Simulation summary

formula, system, theory, remark, intrinsic activation energy (relative to the adsorbed reactant) [eV], transition-state energy relative to the separated reactants [eV], "E_b,rev [eV]", overall activation barrier (maximum energy increase from any state to a subsequent one) [eV]
"Si(100)-(2×1), with one Cl on each dimer atom", "etch step (*Si)2(*SiCl)SiCl + HCl(g) → (*Si)(*SiCl)SiCl2 + *SiH (HCl breaking the Si-Si back bond), 1.18 nm² cell", HSE06-D3(BJ)//r2SCAN+rVV10, r2SCAN+rVV10 missed its lab check on barriers, 1.71, 1.54, 1.34, 1.71